Within ωB97M-V/SMD//B3LYP-D4, the intermediate in the aqueous cleavage of the Zn-Se bond of Zn(OH)(H2O)2-SeH (a cluster model of ZnSe) by H3PO4 (3 further explicit waters, etchant at 1 mol/L, a path on which the metal first binds the new group; at this point: with the bond whole and a new group other than water on the metal) is found to have a WBI(Zn–Se_leaving) of 0.38, a q$_{IAO}$(central Zn) of 1.47 e and an IAO charge on the leaving Se of -0.74 e.